Calculated properties

We ran PBE+D3(BJ) on monoclinic Co5MnO12 in #12 and found that its volume is 10 Å³/atom.

We ran DFT (PBEsol) on orthorhombic In3GaPAs3 in #25 (+1.5% axial strain along [100] at fixed cross-section) and found that its average nearest-neighbour interatomic distance is 2.557 Å, its shortest Ga–X distance (X in the first shell) is 2.500 Å and its maximum first-shell Ga–neighbour separation r_max is 2.509 Å.

When tetragonal Ba2InTaO6 (barium indium tantalate) in #123 is calculated with r2SCAN+rVV10, the volume is 14 Å³/atom.

When tetragonal NaGe5 in #113 (uniaxial strain ∥ [110]: -1%) is calculated with DFT (r2SCAN), the average transverse strain is 0.176 %.

We ran SevenNet-0 (machine-learned potential) on monoclinic K4AgAuSbP in #8 and found that its K_0 is 17 GPa.

We ran PBE+D3(BJ) on monoclinic HfPtS4 in #10 and found that its hole effective mass (harmonic mean over directions) is 0.579 m_e.

We ran DFT-LDA on monoclinic GaGeSiO6 in #3 and found that its volume is 16 Å³/atom.

When tetragonal lead(II) titanate in #99 (+2% biaxial strain parallel to (001)) is calculated with DFT (PBEsol), the strain-induced change in total energy is 5.459 meV per atom.